AlN(10-10), with one OH on each top Al and one H on each top N, after adsorbing 8.6 HF per nm², removal of one surface atom as NH3(g), in-plane supercell area: 0.93 nm2; r²SCAN+rVV10 (remark: not checked against measurements; a rebuilt layer, which a real surface needn't reach; an upper bound; the starting surface has a lower form); lowest-energy removal cost among the sites examined, any ligands taken off the surface 0.49 eV
amorphous SiO2 with 4.1 OH per nm², reaction [C4H12NSi]* + Mo(C6H6)2 → [C4H12NSi]Mo(C6H6)* + C6H6 at a full inhibitor layer of bis(dimethylamino)dimethylsilane (bound by SiMe2(NMe2)2 + H* → SiC4H12N* + C2H7N; 2.1 per nm²), 1.45 nm² cell, gas at 10 Pa; transition-state theory on rev-vdW-DF2//r²SCAN+rVV10 (remark: not checked against measurements; from a constrained structure, not a true saddle; one patch of a glass that a learned potential made; the slab has a lower form; with estimated vibrations); Arrhenius activation energy referenced to the adsorbed state at 250 °C 1.82 eV; log10 of the surface reaction rate constant relative to the adsorbed state, k in s⁻¹, T = 250 °C -5.5
bare (110) face of RuAl, O atom (bonded to C, and to Al and Ru of the surface) of intact adsorbed HCOOH, adsorbate coverage of 1.00 per nm²; PBEsol ΔSCF on r²SCAN+rVV10 geometries (remark: not checked against measurements; at best metastable, as a reacted form is lower); chemical shift of the oxygen 1s binding energy relative to oxygen bonded to carbon in HCOOH vapour, corrected by adding the work function of the adsorbate-free surface -2.60 eV
CuAu-I ordered InGaAs2 (space group P-4m2), As on Ga's site, In and Ga in alternate (001) planes (the real alloy is mostly random), charge 0, atom: Ga with 4 As at 2.44 to 2.48 Å, 4.3 Å from the defect; PBEsol ΔSCF on r²SCAN geometries (remark: such values missed their lab check, which had only other elements; one k-point can split like atoms by about 0.3 eV); Ga 2p XPS chemical shift relative to the defect-free host -0.08 eV
hydroxylated (-111) surface of monoclinic HfO2 with 2.3 terminal OH/nm² and 2.3 bridging OH/nm², band of the skeletal bend at Hf bonded to seven O (mixed with the skeletal bend at Mo bonded to Cl and four O; 3 modes per cell) at the reacting site after the step O-H* + MoO2Cl2 → O-MoO2Cl* + HCl, slab model with a cell area of 1.3 nm²; r²SCAN+rVV10 (remark: the product may have lower forms; less sure, as it couples to atoms that were held); contribution of the assigned motion to the band 46 %
SiBrI3(ads) → SiBrI2(ads) + I(ads) on Si-terminated TaSi2(10-12); RPBE//rev-vdW-DF2 (remark: the reactant is unbound in this method, so this means little); forward activation barrier from the adsorbed reactant 0.14 eV
reaction cyclo[CH(SiCl3)CHCHCHCH]* → cyclo[CH(SiCl2)CHCHCHCH]* + Cl* on Si-terminated Mo3Si(110); RPBE//rev-vdW-DF2 (remark: DFT didn't follow the whole path); saddle-point energy with respect to the gaseous reactant 1.02 eV
bare amorphous Al2O3, ligand transfer O* + NbF5 → O-NbF4* + F*, which hands F to a top Al atom (originally bonded to 3 O), 1.11 nm² cell; ωB97M-V//r²SCAN+rVV10 (remark: not checked against measurements; a ligand has nearly transferred in the adsorbed state; one patch of a glass that a learned potential made; other bonds change too); initial-state adsorption energy E_ads (negative values indicate binding) -3.04 eV
amorphous InGaZnO4 quenched at 3 K/ps, O atom (bonded to 1 In, 1 Ga and 1 Zn; to 2 In, 1 Ga and 1 Zn without the defect; 1.84 Å from the defect) at interstitial H (charge -1; as a hydroxyl; nearest metals Zn at 2.3 Å, Ga at 2.3 Å, In at 2.5 Å, Ga at 2.8 Å and In at 2.8 Å); HSE06 on r²SCAN geometries (remark: such values missed their lab check; a learned potential made the glass; it may ionize in a larger cell; metals trap two of the electrons, and in HSE06 such forms are almost never as stable as charge +1); ¹⁷O NMR quadrupolar coupling parameter C_Q 3.58 MHz
β-Si3N4(0001) with 6.0 NH2 and 6.0 NH per nm², band of the less bonded N-H stretch of hydrogen-bonded NH2 bonded to Mo and Si (one mode per cell) at the reacting site after the step Mo(CO)6 → Mo(CO)5* + CO, 1.5 nm² cell; rev-vdW-DF2 (remark: such values missed their lab check in r2SCAN+rVV10; the product may have lower forms); band position (harmonic approximation) 3326 cm-1
Pca2_1 HfO2:(Gd,Ti) with 6.25% Gd and 3.12% Ti on the cation sublattice and 1.56% charge-compensating V_O on the O sublattice, no applied stress, one SQS realization with cell contents Hf29Gd2TiO63; r²SCAN+rVV10; CN_eff(Gd) 6.8; mean Gd bond length 2.299 Å; CN_eff(Hf) 6.7; mean Hf bond length 2.129 Å; CN_eff(Ti) 5.6; mean Ti bond length 1.987 Å
gas-phase reaction InCl3(NH2Me) → InCl3 + MeNH2; PBE0-D3(BJ); In-L bond length in the reactant (L = leaving ligand, bound through N) 2.272 Å; total Wiberg-Mayer bond index to the leaving ligand 0.39; relaxed stretching force constant of the bond being broken 108 N/m; net charge on the dissociating ligand in the undissociated reactant from Bader analysis 0.16 e; electronic dissociation energy with fragments kept at their geometries in the reactant 158 kJ/mol